Calculated properties

HSE06 on r²SCAN geometries predicts that an O atom (neighbours Ga at 1.87 Å (which has 4 O), In at 2.20 Å (5 O), In at 2.26 Å (3 O), In at 2.43 Å (6 O); 3.08 Å from the defect) at an O vacancy (charge 0; the missing O was bonded to 2 In and 1 Zn; nearest metals In at 1.3 Å, In at 2.2 Å, Zn at 2.8 Å, Ga at 3.2 Å and In at 3.5 Å) in amorphous phase of In-Ga-Zn-O with 3:1:1 cation stoichiometry (remark: such values missed their lab check; a learned potential made the glass; includes a lasting rearrangement of the glass) has a ¹⁷O quadrupole coupling constant (C_Q) of -2.33 MHz and a quadrupole asymmetry parameter η of 0.77.

ωB97M-V/SMD//B3LYP-D4 gives the fourth transition state in the aqueous cleavage of the Si-O bond of Si(OH)F2-OSiH3 (a cluster model of SiO2) by F⁻ (3 further explicit waters, etchant at 1 mol/L, associative path; at this point: Si-O breaks) a Wiberg bond index of the Si–O bond to the leaving group of 0.17, an IAO partial charge of the central Si of 1.96 e and a q_IAO(leaving O) of -0.87 e.